{"compound": "gas-phase dissociative electron attachment e⁻ + SiMeCl2 → SiCl2⁻ + CH3", "method": "B2GP-PLYP-D3(BJ)//ωB97X-D3(BJ)", "remark": "not checked against measurements", "reaction threshold energy from thermochemistry at 0 K [eV]": 0.86}
{"compound": "PO⁺ + H + 2e⁻ channel in electron ionization of gaseous P(O)H", "method": "CCSD(T)//ωB97X-D3(BJ)", "remark": "not checked against measurements", "reaction threshold energy from thermochemistry at 0 K [eV]": 11.15}
{"compound": "gas-phase dissociative ionization e⁻ + SiH(NMe2)2 → SiH(NMe2)⁺ + NMe2 + 2 e⁻", "method": "PBE0-D3(BJ)//ωB97X-D3(BJ)", "remark": "not checked against measurements", "reaction threshold energy from thermochemistry at 0 K [eV]": 10.17}
{"compound": "gas-phase ion-pair formation e⁻ + FeCp(SiH3)(CO) → FeCp(SiH3)⁻ + CO⁺ + e⁻", "method": "B2GP-PLYP-D3(BJ)//ωB97X-D3(BJ)", "remark": "not checked against measurements; spin-contaminated", "reaction threshold energy from thermochemistry at 0 K [eV]": 14.00}
{"compound": "gas-phase ion-pair dissociation e⁻ + SnF₄(CO) → SnF₃(CO)⁺ + F⁻ + e⁻", "method": "r²SCAN-D4//ωB97X-D3(BJ)", "remark": "not checked against measurements", "reaction threshold energy from thermochemistry at 0 K [eV]": 10.18}
{"compound": "gas-phase dissociative electron attachment e⁻ + IrMe2 → IrMe⁻ + CH3", "method": "PBE0-D3(BJ)//ωB97X-D3(BJ)", "remark": "not checked against measurements", "reaction threshold energy from thermochemistry at 0 K [eV]": 1.61}
{"compound": "gas-phase reaction e + SbOF → SbO + F⁺ + 2e", "method": "PBE0-D3(BJ)//ωB97X-D3(BJ)", "remark": "not checked against measurements", "reaction threshold energy from thermochemistry at 0 K [eV]": 21.99}
{"compound": "gas-phase dissociative electron attachment e⁻ + MeCHO → HCO⁻ + CH3", "system": "parent molecule: acetaldehyde", "method": "B2GP-PLYP-D3(BJ)//ωB97X-D3(BJ)", "remark": "not checked against measurements", "reaction threshold energy from thermochemistry at 0 K [eV]": 3.27}
{"compound": "the gas-phase dissociative ionization e⁻ + ScCl2(NHMe) → ScCl(NHMe) + Cl⁺ + 2 e⁻", "method": "CCSD(T)//ωB97X-D3(BJ)", "remark": "not checked against measurements", "reaction threshold energy from thermochemistry at 0 K [eV]": 18.34}
{"compound": "the gas-phase dissociative electron attachment e⁻ + SeMe(NCO) → SeMe + NCO⁻", "method": "ωB97M-V//ωB97X-D3(BJ)", "remark": "not checked against measurements", "reaction threshold energy from thermochemistry at 0 K [eV]": -0.93}
{"compound": "gas-phase ion-pair dissociation e⁻ + CoF(CO) → Co(CO)⁺ + F⁻ + e⁻", "method": "r²SCAN-D4//ωB97X-D3(BJ)", "remark": "not checked against measurements", "reaction threshold energy from thermochemistry at 0 K [eV]": 9.56}
{"compound": "gas-phase ion-pair formation e⁻ + GaF3(NCMe) → GaF2(NCMe)⁺ + F⁻ + e⁻", "system": "NCMe: acetonitrile", "method": "B2GP-PLYP-D3(BJ)//ωB97X-D3(BJ)", "remark": "not checked against measurements", "reaction threshold energy from thermochemistry at 0 K [eV]": 9.02}